We ran rev-vdW-DF2 on the reaction Ta(NH3)Br2* → Ta(HBr)(NH2)Br* on N-terminated ε-TaN(10-11) (remark: a lower path, on which other bonds change too, may exist; the barrier may be too low, as DFT didn't follow the whole path) and found that its N-H distance in the transition state (breaking bond) is 2.34 Å, its Br-H distance in the transition state (forming bond) is 1.45 Å, its magnitude of the transition state's imaginary frequency (rigid slab) is 269 cm-1, its net Bader charge on the adsorbate in the transition state is -0.11 e and its zero-point correction to the forward barrier is -0.16 eV.

When the elementary step NH3* + F* ⟶ NH2* + HF* on F-precovered Mo(321) at 7.2 F per nm² (1.11 nm² cell) is calculated with rev-vdW-DF2, the N-H distance in the transition state (breaking bond) is 1.44 Å, the H-F distance in the transition state (forming bond) is 1.07 Å, the magnitude of the transition state's imaginary frequency (rigid slab) is 286 cm-1, the net Bader charge on the adsorbate in the transition state is -0.61 e and the zero-point correction to the forward barrier is -0.12 eV.

We ran rev-vdW-DF2 on the dissociation of adsorbed NH2N into adsorbed NHN and H on Ru(10-15) and found that its N-H distance in the transition state (breaking bond) is 1.41 Å, its magnitude of the transition state's imaginary frequency (rigid slab) is 1216 cm-1, its net Bader charge on the adsorbate in the transition state is -0.80 e and its zero-point correction to the forward barrier is -0.18 eV.

When CH3C(CH3)NH* dissociation to CH3C(CH3)N* + H* on the TiN(100) surface exposing both N and Ti is calculated with rev-vdW-DF2, the N-H distance in the transition state (breaking bond) is 1.46 Å, the magnitude of the transition state's imaginary frequency (rigid slab) is 872 cm-1, the net Bader charge on the adsorbate in the transition state is -0.15 e and the zero-point correction to the forward barrier is -0.19 eV.

When the surface reaction Mo(NH3)(ads) → Mo(NH2)(ads) + H(ads) on the Mo/N-terminated (001) plane of β-Mo2N is calculated with rev-vdW-DF2 (remark: the barrier may be too low, as DFT didn't follow the whole path), the N-H distance in the transition state (breaking bond) is 1.43 Å, the magnitude of the transition state's imaginary frequency (rigid slab) is 1266 cm-1, the net Bader charge on the adsorbate in the transition state is 0.05 e and the zero-point correction to the forward barrier is -0.19 eV.